* Hf3C2 (P4/mbm), in the Hf3B2 lattice: HSE06 density of states within about 0.2 eV of the Fermi level 0.566 states/eV per atom
* HfAgZn6 (P4/mmm): PBEsol density of states within about 0.2 eV of the Fermi level 0.296 states/eV per atom